Relaxed structures from a DFT study of amorphous Nb3Al; melt-quenched

They can include metastable forms, forms that only their symmetry keeps from distorting, and reference structures, such as a clean host or a free molecule. Many lattices were held, and may come from another functional. Learned potentials proposed many of the starting structures, and made any amorphous part.

A cell of the glass (35 Al and 105 Nb atoms), relaxed in PBEsol with its volume free:
140
Lattice="13.5215 0 0 0 13.5215 0 0 0 13.5215" pbc="T T T"
Nb 10.208 6.718 0.117
Nb 11.992 2.026 0.316
Al 5.204 1.468 0.383
Nb 5.912 5.562 0.389
Nb 0.502 9.91 0.52
Al 6.248 10.049 0.521
Nb 1.322 5.305 0.577
Nb 10.764 10.817 0.619
Nb 8.393 4.65 1.091
Nb 7.66 7.595 1.245
Nb 12.663 12.545 1.226
Nb 0.981 0.802 1.258
Nb 12.776 7.512 1.31
Nb 11.768 4.788 1.355
Nb 3.895 10.931 1.571
Nb 9.623 0.014 1.685
Al 2.783 2.854 1.652
Nb 6.338 12.709 1.712
Al 7.61 1.835 1.846
Nb 2.143 7.86 1.803
Nb 4.967 7.92 1.862
Nb 3.42 0.131 2.146
Al 0.305 3.289 2.116
Al 10.137 8.544 2.073
Nb 5.494 3.441 2.23
Nb 3.671 5.469 2.34
Nb 8.646 10.774 2.44
Al 10.073 2.884 2.45
Al 12.411 10.003 2.722
Nb 1.549 10.962 2.788
Nb 12.233 1.28 3.073
Al 6.714 5.769 3.052
Al 0.596 5.838 3.181
Al 6.103 10.259 3.251
Nb 9.517 5.555 3.36
Al 5.589 1.058 3.702
Nb 11.132 12.401 3.66
Nb 11.64 7.155 3.796
Al 3.482 9.267 3.764
Nb 7.876 13.014 3.93
Nb 8.269 8.15 4.031
Nb 1.043 13.063 4.04
Nb 4.162 12.001 4.128
Al 3.574 3.187 4.202
Nb 7.793 3.34 4.221
Nb 12.258 3.921 4.27
Nb 0.618 8.491 4.257
Nb 1.106 1.955 4.421
Al 5.609 7.807 4.508
Nb 10.572 9.867 4.712
Nb 2.72 6.748 4.817
Nb 10.249 1.896 4.943
Nb 5.068 5.259 5.163
Nb 13.143 11.151 5.226
Al 3.398 0.791 5.445
Al 7.888 10.523 5.388
Al 1.341 4.318 5.461
Al 7.789 5.78 5.66
Nb 13.072 6.187 5.818
Al 12.453 0.533 5.853
Nb 2.238 10.185 5.948
Al 5.16 10.187 5.933
Al 8.053 1.12 6.038
Nb 10.291 4.56 6.019
Nb 10.071 7.297 5.996
Nb 9.744 12.484 6.013
Nb 5.773 2.515 6.082
Al 5.866 13.066 6.092
Al 4.358 7.645 6.753
Nb 12.679 8.943 6.773
Nb 7.042 8.264 6.922
Nb 1.336 12.986 6.938
Nb 3.618 3.935 6.996
Nb 12.631 3.352 7.305
Nb 1.655 7.64 7.344
Nb 1.703 2.21 7.492
Nb 8.085 3.384 7.459
Nb 9.685 9.547 7.463
Nb 3.679 11.94 7.535
Nb 11.993 11.892 7.628
Nb 10.288 1.425 7.798
Nb 6.101 5.376 7.843
Nb 6.863 11.155 7.986
Nb 4.257 1.096 8.064
Nb 11.687 6.701 8.051
Nb 1.189 5.021 8.166
Nb 7.017 0.615 8.448
Nb 8.673 6.485 8.379
Nb 1.393 9.993 8.511
Nb 13.087 0.859 8.607
Nb 4.62 9.616 8.613
Nb 9.315 12.057 8.617
Nb 10.254 4.114 8.825
Nb 3.607 6.104 8.888
Nb 5.721 3.152 9.164
Nb 11.988 9.803 9.473
Al 6.079 7.524 9.671
Nb 8.142 9.275 9.652
Nb 0.554 12.151 9.803
Al 5.137 12.544 9.779
Al 12.542 4.898 9.917
Nb 0.131 7.452 9.924
Nb 2.487 0.448 9.994
Al 0.614 2.841 10.008
Nb 3.187 3.154 10.095
Al 7.804 4.448 10.084
Al 11.295 13.132 10.074
Nb 8.74 1.769 10.366
Nb 10.44 7.304 10.484
Nb 3.283 8.119 10.583
Al 3.225 11.1 10.571
Nb 7.668 12.537 10.667
Nb 11.567 2.35 10.833
Nb 5.125 5.349 11.047
Nb 5.426 1.418 11.088
Nb 1.855 5.332 11.117
Nb 5.995 10.193 11.085
Nb 10.018 10.663 11.104
Nb 0.983 9.833 11.24
Nb 10.028 4.587 11.698
Nb 0.03 0.556 11.834
Nb 7.941 6.474 11.879
Nb 12.487 11.5 12.093
Nb 11.94 8.659 12.276
Nb 12.583 5.731 12.412
Nb 6.973 3.363 12.518
Al 5.709 7.887 12.483
Nb 10.441 13.405 12.529
Al 2.907 1.092 12.642
Nb 1.178 7.596 12.59
Nb 4.943 12.467 12.633
Nb 0.924 3.052 12.754
Nb 8.745 9.026 12.814
Nb 7.554 0.595 12.919
Nb 3.877 3.763 12.901
Al 3.38 9.484 12.935
Nb 1.874 12.075 13.027
Al 3.56 6.555 13.134
Nb 8.166 11.627 13.14
Nb 9.518 2.429 13.262

A cell of the glass (35 Al and 105 Nb atoms), relaxed in PBEsol with its volume free:
140
Lattice="13.4999 0 0 0 13.4999 0 0 0 13.4999" pbc="T T T"
Nb 2.395 0.381 0.039
Nb 7.663 0.207 0.184
Nb 0.567 9.219 0.274
Nb 10.961 0.292 0.384
Nb 3.871 3.799 0.381
Nb 7.487 8.22 0.51
Nb 0.414 4.54 0.752
Nb 6.791 2.799 0.935
Al 10.034 6.966 0.937
Al 7.036 11.153 0.904
Al 4.901 9.635 1.046
Nb 12.114 11.202 1.216
Nb 2.081 11.294 1.465
Nb 6.1 5.274 1.589
Al 2.748 8.313 1.605
Al 0.13 0.133 1.745
Nb 11.672 2.812 1.679
Nb 5.019 0.958 1.823
Nb 1.852 2.604 1.878
Nb 9.5 9.589 2.033
Nb 11.886 8.393 2.233
Nb 9.072 4.345 2.345
Nb 3.235 5.638 2.283
Nb 0.562 6.961 2.262
Nb 9.29 12.266 2.32
Nb 9.016 1.451 2.393
Nb 4.577 11.963 2.461
Nb 11.576 5.494 2.781
Al 5.334 7.48 2.82
Nb 8.259 7.135 3.076
Nb 2.459 0.429 3.165
Nb 4.36 3.291 3.155
Nb 11.418 0.184 3.338
Nb 0.66 9.606 3.344
Nb 6.696 9.754 3.334
Nb 3.836 9.634 3.636
Nb 6.872 12.75 3.612
Nb 1.048 4.656 3.673
Al 6.749 2.133 3.763
Al 11.331 10.789 3.763
Nb 0.01 2.004 4.007
Nb 6.665 5.097 4.14
Nb 0.016 12.366 4.187
Nb 10.561 2.792 4.305
Nb 2.514 7.434 4.375
Al 10.436 8.244 4.606
Nb 8.711 10.626 4.661
Al 9.15 0.18 4.83
Nb 2.412 11.666 4.761
Nb 4.46 0.518 4.946
Nb 12.972 7.166 5.028
Nb 2.697 2.99 5.138
Al 12.436 4.482 5.317
Al 4.141 5.402 5.297
Nb 9.839 5.532 5.339
Nb 5.056 11.238 5.497
Nb 5.107 8.013 5.635
Al 1.657 0.592 5.838
Nb 8.291 3.168 5.84
Al 5.349 3.048 5.904
Al 12.595 9.698 5.88
Nb 8.169 7.514 5.969
Nb 6.805 0.748 6.281
Nb 12.313 1.04 6.302
Nb 1.525 5.672 6.277
Nb 2.021 9.36 6.28
Nb 11.049 12.067 6.33
Nb 6.94 9.694 6.708
Nb 6.661 5.293 6.782
Nb 0.786 3.126 6.921
Nb 0.28 11.971 7.021
Nb 8.29 12.031 6.978
Al 9.528 0.946 7.232
Nb 10.74 3.345 7.241
Nb 11.063 7.488 7.301
Nb 9.896 9.722 7.316
Nb 3.698 1.56 7.692
Nb 2.927 12.224 7.659
Nb 3.141 7.273 7.81
Al 4.379 9.775 7.829
Nb 3.831 4.415 7.923
Nb 12.404 5.351 7.887
Nb 5.588 12.297 7.933
Al 0.347 7.811 7.958
Al 0.926 0.729 8.32
Nb 6.701 2.56 8.323
Nb 9.078 5.236 8.317
Nb 5.871 7.34 8.301
Nb 12.449 10.212 8.587
Nb 11.584 0.004 8.901
Al 1.387 5.556 9.034
Nb 8.454 7.865 9.022
Al 12.579 2.677 9.095
Al 7.805 0.141 9.152
Nb 1.974 9.943 9.286
Nb 1.899 2.983 9.459
Al 6.178 4.921 9.513
Nb 6.749 9.964 9.482
Nb 9.373 11.363 9.451
Nb 9.427 2.411 9.568
Al 0.411 12.128 9.861
Al 5.348 0.472 9.951
Al 10.675 9.053 10.114
Al 4.498 2.888 10.205
Al 11.046 4.587 10.232
Al 4.264 8.367 10.174
Nb 4.322 11.24 10.348
Nb 12.317 6.946 10.37
Nb 2.773 0.164 10.486
Nb 3.598 5.622 10.744
Nb 1.523 7.607 10.784
Nb 0.371 1.134 10.935
Nb 8.464 4.434 11.074
Nb 6.703 7.095 11.14
Nb 7.193 1.928 11.249
Nb 13.26 9.702 11.249
Nb 11.379 11.711 11.167
Nb 0.149 4.5 11.305
Nb 9.456 0.134 11.382
Nb 6.967 12.159 11.449
Nb 11.443 2.095 11.596
Nb 9.723 6.854 11.631
Al 8.458 9.435 11.57
Al 2.05 11.382 12.006
Nb 2.31 3.002 12.114
Al 5.827 9.609 12.1
Al 5.835 4.426 12.155
Nb 3.107 9.063 12.489
Nb 4.857 1.348 12.559
Nb 13.352 12.629 12.729
Nb 10.998 9.152 12.935
Nb 11.019 4.723 13.131
Nb 4.604 12.054 13.052
Nb 9.315 2.629 13.202
Nb 2.116 6.354 13.198
Nb 12.647 6.883 13.186
Al 9.441 11.468 13.181
Nb 4.851 7.009 13.345
Al 0.02 1.992 13.373
Nb 8.017 5.555 13.414

A cell of the glass (35 Al and 105 Nb atoms), relaxed in PBEsol with its volume free:
140
Lattice="13.5049 0 0 0 13.5049 0 0 0 13.5049" pbc="T T T"
Al 0.103 2.04 0.139
Nb 11.182 5.78 0.208
Nb 6.992 8.498 0.318
Nb 13.382 9.615 0.4
Nb 4.357 12.574 0.413
Nb 11.244 11.455 0.513
Al 2.102 5.526 0.755
Nb 5.057 6.724 0.848
Nb 10.702 8.464 0.817
Nb 1.782 11.41 0.903
Nb 8.386 6.417 0.985
Nb 4 9.431 0.968
Nb 5.104 2.039 1.234
Nb 9.053 12.914 1.227
Nb 2.387 0.674 1.29
Nb 9.609 3.858 1.263
Nb 13.272 13.097 1.478
Nb 11.237 1.566 1.607
Nb 7.889 1.884 1.552
Al 6.676 4.356 1.565
Nb 12.776 4.176 1.741
Nb 13.463 7.059 1.698
Nb 6.648 10.964 1.847
Al 2.701 3.237 1.888
Al 9.682 10.429 2.344
Nb 6.332 0.056 2.73
Nb 3.092 7.235 2.787
Al 1.701 9.519 2.759
Nb 12.731 10.535 2.932
Nb 3.871 11.449 2.938
Al 10.439 5.852 2.96
Nb 8.397 8.282 2.959
Al 5.597 8.556 3.025
Nb 0.574 1.95 3.072
Nb 4.46 4.988 3.087
Al 1.389 5.109 3.345
Al 10.999 12.547 3.259
Nb 11.642 8.293 3.516
Nb 3.609 0.806 3.592
Al 9.353 0.916 3.647
Al 8.592 3.467 3.739
Nb 5.914 2.777 3.811
Nb 1.059 12.473 3.788
Nb 11.356 3.26 3.882
Nb 7.302 5.895 3.91
Nb 8.146 11.806 4.024
Al 0.895 7.633 4.377
Al 3.31 3.302 4.868
Nb 5.658 11.971 4.942
Nb 12.511 5.798 5.014
Al 5.044 6.853 5.042
Nb 3.46 9.129 5.009
Nb 12.326 0.868 5.07
Nb 9.638 7.37 5.163
Nb 9.881 10.009 5.153
Nb 0.596 3.422 5.326
Nb 6.938 8.934 5.422
Al 7.335 0.694 5.478
Al 9.789 4.864 5.617
Nb 0.805 10.066 5.575
Nb 12.152 11.545 5.607
Nb 3.061 12.026 5.573
Nb 1.846 1.05 5.702
Nb 2.572 5.843 5.723
Nb 9.649 2.191 6.018
Nb 9.73 12.869 5.975
Nb 4.809 1.28 6.109
Nb 7.262 3.585 6.136
Al 12.053 8.524 6.306
Al 11.87 3.402 6.762
Nb 4.924 4.713 6.874
Nb 7.293 6.394 6.949
Al 5.097 10.501 7.007
Nb 7.966 11.001 7.064
Nb 1.104 7.671 7.21
Nb 0.577 12.394 7.26
Nb 4.272 7.88 7.381
Nb 2.893 3.066 7.606
Nb 0.471 4.855 7.609
Nb 9.372 8.268 7.588
Nb 11.426 0.66 7.691
Nb 11.493 6.171 7.74
Al 2.562 10.223 7.732
Nb 10.952 10.699 7.888
Nb 8.073 1.625 8.038
Nb 0.502 1.694 8.037
Nb 6.217 12.931 7.99
Nb 3.467 13.143 7.995
Nb 9.515 4.226 8.186
Nb 6.821 8.91 8.376
Al 2.883 5.808 8.593
Al 0.075 9.951 8.578
Al 5.255 1.887 8.826
Al 9.197 12.678 8.801
Al 6.747 4.413 8.946
Nb 12.1 3.638 9.529
Nb 5.344 6.796 9.538
Al 11.465 8.294 9.555
Nb 8.439 6.585 9.747
Nb 12.105 12.422 9.717
Nb 2.615 8.389 9.847
Nb 9.227 9.944 9.849
Nb 4.68 10.147 9.764
Nb 0.351 6.688 9.913
Nb 1.722 12.136 9.876
Al 2.737 1.489 9.978
Nb 1.398 3.915 9.995
Nb 10.425 1.282 10.135
Nb 4.336 3.973 10.336
Nb 7.069 11.514 10.323
Nb 8.758 3.341 10.412
Al 7.252 0.85 10.546
Nb 11.097 5.767 10.671
Nb 0.001 1.5 10.846
Nb 4.652 12.793 10.76
Al 7.053 8.691 11.065
Al 0.516 9.391 11.152
Al 2.811 5.975 11.432
Nb 9.423 12.494 11.545
Nb 11.34 10.147 11.634
Nb 6.52 5.964 11.853
Nb 9.587 7.717 11.988
Al 4.512 8.173 11.956
Nb 2.89 10.587 12.011
Nb 0.003 11.928 11.998
Nb 4.561 1.536 12.123
Nb 2.031 0.096 12.278
Al 9.032 5.005 12.322
Al 12.561 7.568 12.316
Nb 2.302 3.112 12.432
Nb 11.354 3.24 12.422
Nb 0.07 4.908 12.364
Nb 6.855 3.071 12.534
Nb 11.63 0.304 12.601
Nb 5.742 10.644 12.571
Nb 9.157 1.593 12.674
Nb 8.629 10.457 13.036
Nb 1.92 7.987 13.132
Nb 6.847 13.352 13.05
Nb 4.477 4.384 13.286
